First-principles data

Within PBE0-D3(BJ)//ωB97X-D3(BJ), the gas-phase dissociative electron attachment e⁻ + GaMe(OH)2 → GaMe(OH)⁻ + OH (remark: not checked against measurements) is found to have a 0 K thermochemical threshold energy of 3.07 eV.
the gas-phase ion-pair formation e⁻ + Rh(OAc) → Rh⁺ + OAc⁻ + e⁻ was studied in PBE0-D3(BJ)//ωB97X-D3(BJ) (remark: not checked against measurements; an atom's spin-orbit lowering may be too small), where its 0 K thermochemical threshold energy equals 7.89 eV.
the gas-phase DEA reaction C₂HCl₃ + e⁻ → CCl₂CCl + H⁻ (parent molecule: trichloroethylene) was studied in ωB97M-V//ωB97X-D3(BJ) (remark: not checked against measurements), where its 0 K thermochemical threshold energy equals 3.97 eV.
Within r²SCAN-D4//ωB97X-D3(BJ), the gas-phase dissociative ionization e⁻ + InMe(hfac) → InMe⁺ + hfac + 2 e⁻ (hfac: hexafluoroacetylacetonato) (remark: not checked against measurements) is found to have a 0 K thermochemical threshold energy of 10.16 eV.